Calculated properties

Cs2CdSnTeSe3 in Cmc2_1
functional: DFT-LDA
remark: doubtful: it includes the strain energy of another functional's geometry
total-energy difference E − E(ordered Cm): -5.490 meV/atom

Hf2Zr2CN3 in P3m1, biaxial ε_∥ = +1.5%, (0001) plane
functional: GGA-PBEsol
theoretical band gap E_g: 0.0 eV

Ti6NbAl5 in P2/m
functional: r²SCAN
shortest Al nearest-neighbour distance: 2.762 Å
distance from Al to its farthest first-shell neighbor: 3.027 Å

RuCo2Pt5Ni2 in P2/m
functional: GGA-PBEsol
magnetic moment per atom: 0.7 μB per atom